DFT results

r2SCAN+rVV10 + harmonic transition-state theory on rescaled rev-vdW-DF2 geometries and vibrations predicts that N diffusion into the Al/Sc-terminated Al₃Sc(111) surface (the most weakly bound atom of an adsorbed layer of 4.6 N atoms/nm² (4 per cell), with the others left on the surface, from its most stable site up to 2.15 Å deep to that 2.15 to 4.3 Å deep) (remark: not checked against measurements) has a log₁₀ rate constant (s⁻¹) at 200 °C of -4.2, a log₁₀ rate constant (s⁻¹) at 300 °C of -1.1 and a log₁₀ rate constant (s⁻¹) at 400 °C of 1.0.

r²SCAN gives the Ta-H pair (Ta_Hf–Hᵢ) in monoclinic hafnia (charge 0, C1 symmetry, local vibrational mode: the highest of 3, mainly a stretch of Ta-H) a wave number within the harmonic approximation of 1936 cm^-1 and a harmonic vibrational frequency of the deuterated defect (H → D) of 1376 cm^-1.

r2SCAN+rVV10 gives the reaction La* + 3 F* + 2 N2H4(g) → La vacancy + LaF3(N2H4)2(g) at a top La atom (originally bonded to 9 F) on (0001) LaF₃ (1.33 nm² cell) (remark: not checked against measurements) a total reaction energy per atom removed of 4.18 eV.

rev-vdW-DF2 predicts that C at a subsurface interstitial site of Si-terminated TaSi₂(10-12) (1.0 C atoms/nm², most stable site up to 2.15 Å deep) (remark: this method missed its lab check on pure metals) has a reaction energy for CH₄(g) → C(absorbed) + 2 H₂(g) (negative if exothermic) of 2.31 eV and an energy relative to adsorbed C of 0.43 eV.

optB88-vdW//r2SCAN+rVV10 predicts that the reaction Hf(NMe2)4 → Hf(NMe2)3* + NMe2* (Hf(NMe2)4 = tetrakis(dimethylamido)hafnium) at a full inhibitor layer of trimethoxy(propyl)silane (bound by Si(nPr)(OMe)3 → SiC6H15O3* + ½ H2; 1.8 per nm²) on bare Pt(111) slab (1.67 nm² cell) (remark: not checked against measurements) has an adsorbed-product state energy with respect to the isolated reactants of -0.60 eV.

r2SCAN-D4//PBE0-D3(BJ) predicts that the gas-phase reaction SiH3(OEt) → SiH2 + EtOH (remark: not checked against measurements) has an enthalpy change of the reaction at 298 K of 332.3 kJ mol⁻¹.

harmonic transition-state theory on r2SCAN+rVV10//rev-vdW-DF2 gives the reaction RhCp(CO)2* + H* → Rh(CO)2* + CpH* on Rh(111) (remark: the same calculation in rev-vdW-DF2 missed its lab check on barriers; the path may rise further; only an estimate, as no saddle converged; the slab's lower magnetic state isn't used) a log₁₀(k1/s⁻¹), forward step, per site with θ = 1 for each adsorbed reactant, T = 200 °C of 8.2, a log₁₀(k1/s⁻¹), forward step, per site with θ = 1 for each adsorbed reactant, T = 300 °C of 8.9, a log₁₀(k1/s⁻¹), forward step, per site with θ = 1 for each adsorbed reactant, T = 400 °C of 9.4 and a base-10 logarithm of the per-site reverse rate constant in s⁻¹ at 300 °C and unit coverages of 7.8.

transition-state theory on ωB97M-V//r2SCAN+rVV10 gives the reaction PH3 → PH2* + H* (with the H going to the surface's N or O, opening one of the surface's Si-N bonds) on amorphous Si2N2O with 1.7 NH2, 3.4 OH and 3.4 NH per nm² (1.18 nm² cell, gas at 10 Pa) (remark: r2SCAN+rVV10 missed its lab check on sticking probabilities; its edge-sharing tetrahedra may be unusually reactive; one patch of a glass that a learned potential made; the slab has a lower form) an Arrhenius activation energy at 250 °C, relative to the adsorbed state of 2.04 eV, a log10 of the forward rate constant from the adsorbed state (s⁻¹) at 250 °C of -8.5, a log10 kr (reverse reaction, kr in s⁻¹) at 250 °C of -0.7 and a log10(r_fwd / s⁻¹) per site at 250 °C, reverse reaction neglected of -15.9.

LDA predicts that GaN (wurtzite), B content 8.33% of cation sites ((0001) film at +3% biaxial strain, one quasi-random Ga44B4N48 cell) (remark: not checked against measurements) has a low-frequency dielectric constant for E ⊥ c, clamped cell of 10.99 and a static relative permittivity εr along c at constant strain of 11.23.

HSE06 (relaxed in HSE06) + transition-state theory with r2SCAN prefactors predicts that interstitial H in amorphous In-Ga-Zn oxide (In:Ga:Zn = 2:3:1) (174-atom sample no. 7) (remark: a learned potential made the glass; the activation energy is too high, to judge by measurements) has an Ea of defect diffusion in charge state +1, 100–400 °C of 1.35 eV and a lg(D0 / cm² s⁻¹), charge state +1, Arrhenius fit over 100–400 °C of -1.7.

HSE06 gives the N-vacancy pair (N_O–Vac_O) in magnesium oxide (MgO) (in its lowest form at each charge) (remark: not checked against measurements) an ε(+/0) − Ev of 3.16 eV, a linear pressure coefficient of ε(+1/0) − E_VBM of -11 meV/GPa and a pressure coefficient of the depth of the (+1/0) charge transition level below the conduction band edge of 75 meV/GPa.

rev-vdW-DF2 predicts that HfCp2Me2 adsorbed on W(110), with half a layer of O in threefold hollows (2×1) (coverage 0.88 per nm², intact) (remark: not checked against measurements; at best metastable, as a reacted form is lower in r2SCAN+rVV10) has an Ead (negative values indicate attraction to the surface) of -1.12 eV.

r2SCAN+rVV10 predicts that the 180° domain wall on the (11-20) plane in wurtzite Al₀.₉₁₇Gd₀.₀₈₃N (the armchair inversion boundary, one random arrangement of 240 sites) has a mean bond distance around Al atoms in the domain interior of 1.902 angstrom, a mean bond distance around Gd atoms in the domain interior of 2.229 angstrom, a mean bond length dav of Al in the domain-wall layer of 1.895 angstrom and a mean bond length dav of Gd in the domain-wall layer of 2.262 angstrom.

ωB97M-V//r2SCAN+rVV10 predicts that B(NMe2)3 adsorbed on hydroxylated α-Al2O3(0001), with 15.3 bridging OH per nm² (coverage 0.73 per nm², intact) (remark: not checked against measurements) has an Ead (negative values indicate attraction to the surface) of -0.84 eV.

ωB97M-V/SMD//B3LYP-D4 gives the aqueous cleavage of the Si-N bond of SiH(NH2)2-NHSiH3 (a cluster model of hydrogen-rich nitride or polysilazane) by F⁻ (3 further explicit waters, etchant at 1 mol/L, associative path) (remark: this method missed its lab check; ωB97M-V's Si-N barriers are far below those from measured etch rates) an in vacuo electronic energy contribution to the free energy of activation at 25 °C of -25.9 kJ mol⁻¹, a ΔΔG‡_solv (continuum model, 25 °C) of 33.3 kJ mol⁻¹, a ΔZPE‡ at 25 °C of 5.8 kJ mol⁻¹, a thermal enthalpy contribution to the Gibbs free energy of activation at 25 °C of -2.2 kJ mol⁻¹ and a ΔG‡ − ΔH‡ at 25 °C (entropic term, −TΔS‡) of 58.1 kJ mol⁻¹.

r2SCAN+rVV10 predicts that the reaction Hf(NMe2)4 → Hf(NMe2)3* + NMe2* (Hf(NMe2)4 = tetrakis(dimethylamido)hafnium) at a full inhibitor layer of aniline (bound by aniline → C6H6N* + ½ H2; 2.0 per nm²), less one molecule per cell, on bare Co(0001) slab (1.47 nm² cell) (remark: not checked against measurements; from a constrained structure, not a true saddle; the top may be a constrained point on the way into the layer) has an ETS − E(separated reactants) of -1.22 eV.